Computed values

Task: estimate the a learned potential result for glassy Si0.43La0.35Ta0.22O1.09N0.56.
Answer: mass density 5.522 g/cm³, number density 70.13 atoms/nm³ and cation coordination number (average) 5.478

Q: What does r²SCAN with HSE06's shift give for glassy Al2O3-TiO2-Ta2O5 (molar ratio 72.6:23:4.4) (remark: a learned potential made the glass)?
A: The calculated optical band gap Eg from the Tauc plot is 4.35 eV and the refractive index at a wavelength of 633 nm is 1.827.

Q: What does HSE06 give for amorphous Ge15Sb7S61.6Se16.4 (remark: a learned potential made the glass)?
A: The calculated Eg excluding tail states is 2.84 eV.

Task: estimate the r²SCAN with HSE06's shift result for glassy Hf0.66Si0.18Sr0.16O1.08N0.51 (remark: a learned potential made the glass).
Answer: calculated optical band gap Eg from the Tauc plot 3.71 eV and refractive index at a wavelength of 633 nm 2.149

Q: What does a learned potential give for amorphous As24Ga6S70?
A: The mass density is 2.764 g/cm³, the number density is 37.31 atoms/nm³ and the ⟨CN⟩ is 2.373.

Q: What does r2SCAN give for melt-quenched amorphous Ni46Fe33B21 (remark: a learned potential made the glass)?
A: The mass density is 7.897 g/cm³, the CN_avg is 11.9, the average bond length is 2.415 Å and the per-atom formation energy is -0.0334 eV atom⁻¹.

Q: What does r2SCAN give for amorphous Sb27In15Se58 (remark: a learned potential made the glass)?
A: The static dielectric constant is 29.8.

Q: What does r²SCAN+rVV10 give for amorphous Hf52Al24Zr24 oxide (remark: a learned potential made the glass)?
A: The mass density is 7.250 g/cm³, the Young modulus is 152 GPa, the avg. CN of cations is 6.02, the average bond length is 2.060 Å and the per-atom formation energy is -3.58 eV atom⁻¹.

Task: estimate the r2SCAN result for amorphous Ga13Sn11In9Se67 (remark: a learned potential made the glass).
Answer: static dielectric constant 15.3

Q: What does r2SCAN give for melt-quenched amorphous Mo76Si24 (remark: a learned potential made the glass)?
A: The mass density is 8.699 g/cm³, the CN_avg is 12.5, the average bond length is 2.813 Å and the per-atom formation energy is 0.00386 eV atom⁻¹.

Task: estimate the r²SCAN+rVV10 result for glassy Al2O3-SnO2-ZnO (molar ratio 25:43.7:31.2) (remark: a learned potential made the glass).
Answer: mass density 5.233 g/cm³, Young modulus 136 GPa, avg. CN of cations 5.05, average bond length 1.958 Å and per-atom formation energy -2.29 eV atom⁻¹

Q: What does HSE06 give for glassy SiO2-SrO (molar ratio 92:8) (remark: a learned potential made the glass)?
A: The calculated band gap including tail states is 5.67 eV.

Task: estimate the r²SCAN+rVV10 result for glassy SiO2-B2O3-Al2O3 (molar ratio 66.7:22.7:10.7) (remark: a learned potential made the glass).
Answer: mass density 2.163 g/cm³, Young modulus 54.3 GPa, avg. CN of cations 3.68, average bond length 1.571 Å and per-atom formation energy -2.84 eV atom⁻¹

Task: estimate the r²SCAN+rVV10 result for glassy Se48Ge39Te13 (remark: a learned potential made the glass).
Answer: mass density 4.640 g/cm³, Young modulus 22.7 GPa, CN_avg 2.75, average bond length 2.459 Å and per-atom formation energy -0.130 eV atom⁻¹

Q: What does r²SCAN with HSE06's shift give for glassy HfO2-SiO2-Al2O3 (molar ratio 48.8:34.9:16.3) (remark: a learned potential made the glass)?
A: The calculated optical band gap Eg from the Tauc plot is 5.95 eV and the refractive index at a wavelength of 633 nm is 1.797.

Q: What does r2SCAN give for amorphous Sr54Si40Al6 oxide (remark: a learned potential made the glass)?
A: The calculated band gap including tail states is 4.12 eV.

Task: estimate the r²SCAN with HSE06's shift result for amorphous C43H32Si15B10 at 2.327 g/cm³ (remark: a learned potential made the glass; this method failed a lab check: refractive index).
Answer: refractive index at a wavelength of 633 nm 2.351

Q: What does r²SCAN+rVV10 give for amorphous Zr93Hf7 oxide (remark: a learned potential made the glass)?
A: The mass density is 5.828 g/cm³, the Young modulus is 137 GPa, the avg. CN of cations is 6.60, the average bond length is 2.134 Å and the per-atom formation energy is -3.66 eV atom⁻¹.

Task: estimate the r2SCAN result for glassy Al2O3-BaO (molar ratio 60:40) (remark: a learned potential made the glass).
Answer: static dielectric constant 10.2

Q: What does r2SCAN give for glassy As48Se38Sb14 (remark: a learned potential made the glass)?
A: The static dielectric constant is 14.2.

Q: What does r²SCAN+rVV10 give for amorphous Ge17Te67S16 (remark: a learned potential made the glass)?
A: The mass density is 5.048 g/cm³, the Young modulus is 18.9 GPa, the CN_avg is 2.48, the average bond length is 2.625 Å and the per-atom formation energy is 0.00674 eV atom⁻¹.

Q: What does r²SCAN with HSE06's shift give for amorphous Zn70Si23Hf7 oxide (remark: a learned potential made the glass)?
A: The refractive index at a wavelength of 633 nm is 1.820.

Q: What does r²SCAN with HSE06's shift give for glassy Se32Ge27Sb26As15 (remark: a learned potential made the glass)?
A: The refractive index at a wavelength of 1550 nm is 4.310.

Q: What does HSE06 give for amorphous Mg50Si50 oxynitride with 12% N (remark: a learned potential made the glass)?
A: The calculated band gap including tail states is 4.60 eV.